According to GFN1-xTB (tight binding), ZrSi5C6 (space group P3m1, no. 156) has an elastic stiffness c44 of -79.86 GPa.